First-principles data

1. BaSr2AlO4F (I4/mcm), Ge substituting for Al, 1 in 4: r2SCAN+D3(BJ)-ATM net spin moment of the cell 1 μB, largest spin moment on one atom 0.152 μB
2. Ca3 Mn1 O6 Zn1 (#167), copper substituting for zinc, substituted fraction x = 1/4: r2SCAN+rVV10 (remark: not the ground state) net spin moment of the cell 13 μB, largest spin moment on one atom 2.608 μB
3. CuCrO2 (Cmcm), neutral Cu vacancy, 32-atom cell: GGA-PBEsol (remark: doubtful) net spin moment of the cell 0.000 μB, largest spin moment on one atom 2.380 μB
4. Au1 Li7 N2 (#65), silicon substituting for nitrogen, substituted fraction x = 1/12: GGA-PBEsol (remark: doubtful) net spin moment of the cell 0.363 μB, largest spin moment on one atom 0.032 μB